Calculated properties

Ru(CH2CHCH2)2(cod) adsorbed on Ru(0001) precovered with 1.9 CH2CHCH2 per nm², 1.59 nm² cell, cod: 1,5-cyclooctadiene by optB88-vdW//rev-vdW-DF2 (remark: the same calculation in rev-vdW-DF2 missed its lab check on clean surfaces; it may split as it lands) => coverage-induced change in adsorption energy from the clean surface (positive if weaker) 0.09 eV
interstitial O atom beneath the Pt(111) surface, the most weakly bound atom of an adsorbed layer of 10.6 O atoms/nm² (5 per cell), with the others left on the surface, most stable site 2.15 to 4.3 Å deep by BEEF-vdW on rescaled rev-vdW-DF2 geometries (remark: the same calculation in rev-vdW-DF2 missed its lab check on pure metals; the layer reconstructs the surface, and other reconstructions may be lower; a whole plane shifted sideways, so it may depend on the slab's size; metastable, as a structure with a displaced host atom lies lower) => relative energy vs. surface O 1.57 eV
initially bare amorphous InGaZnO4, then modified (O replaced by 2 F: 7.7 per nm²), recoil ejection of ZnF from the surface, kick along the outward normal to the group ZnF as a whole with ligands that it shared with its neighbours, which has 1 Zn-O, 3 Zn-F and 1 F-Ga bonds to the surface and whose Zn lies 1.01 Å below the highest atom, 1.16 nm² cell at 0 K, one trajectory after a recoil of 7.113 eV, the departing fragment being the kicked atoms with any ligands that hung on them, less any that have broken away by r2SCAN molecular dynamics (remark: may be off, as the trajectory didn't conserve energy well; a learned potential made the glass) => sum of the atomic-sphere magnetic moments of the departing fragment at 147.83 fs 0.00 μB, sum of the atomic-sphere magnetic moments of the departing fragment at 188.89 fs 0.00 μB, sum of the atomic-sphere magnetic moments of the departing fragment at 227.89 fs 0.00 μB
gaseous IrOF4, name: tetrafluorooxoiridium by G0W0@ωB97X-D3(BJ)//ωB97X-D3(BJ) (remark: not checked against measurements) => ionization energy of occupied level 13, counted from the highest, degenerate levels grouped 18.8 eV, ionization energy of occupied level 14, counted from the highest, degenerate levels grouped 19.2 eV, ionization energy of occupied level 15, counted from the highest, degenerate levels grouped 19.5 eV, ionization energy of occupied level 16, counted from the highest, degenerate levels grouped 19.6 eV, ionization energy of occupied level 17, counted from the highest, degenerate levels grouped 32.2 eV, ionization energy of occupied level 18, counted from the highest, degenerate levels grouped 33.1 eV
trimethyl gallium adsorbed on the bare (100) facet of TiC, coverage 0.82 per nm², reacted: split into GaC2H6 (on C) and CH3 (on C and Ti), 1 Ga-C bond opened by r2SCAN+rVV10 (remark: this method missed its lab check; other products may be lower) => energy of reactive adsorption from the gas phase, negative for exothermic adsorption -1.81 eV
indium gallium oxide (amorphous, 1 In per 2 Ga), Ga atom (bonded to 5 O; 2.91 Å from the defect) at an O vacancy holding two H (charge +2; as one H on metal and a hydroxyl; the missing O was bonded to 2 In and 1 Ga; nearest metals Ga at 1.9 Å, In at 2.3 Å, In at 2.4 Å, In at 3.4 Å and Ga at 3.5 Å) by HSE06 on r2SCAN geometries (remark: such values missed their lab check; a learned potential made the glass; includes a lasting rearrangement of the glass; the sign means little, as η is near 1) => ⁷¹Ga quadrupolar coupling constant C_Q 20.0 MHz
amorphous Ga2O3, Ga atom (bonded to 4 O; 3.01 Å from the defect) at an O vacancy holding one H (charge +1; as H on metal; the missing O was bonded to 3 Ga; nearest metals Ga at 1.7 Å, Ga at 1.9 Å, Ga at 2.3 Å, Ga at 3.0 Å and Ga at 3.7 Å) by HSE06 on r2SCAN geometries (remark: such values missed their lab check; a learned potential made the glass) => ⁷¹Ga quadrupolar coupling constant C_Q 15.0 MHz
indium zinc oxide (amorphous, 1 In per 1 Zn), O atom (bonded to 2 In and 2 Zn; 3.84 Å from the defect) at interstitial H (charge +1; as a hydroxyl; nearest metals Zn at 2.3 Å, Zn at 2.3 Å, Zn at 2.6 Å, In at 2.6 Å and In at 2.8 Å) by DFT-r2SCAN (remark: such values missed their lab check; a learned potential made the glass) => nuclear quadrupole coupling constant C_Q of ¹⁷O -2.04 MHz, quadrupolar asymmetry 0.54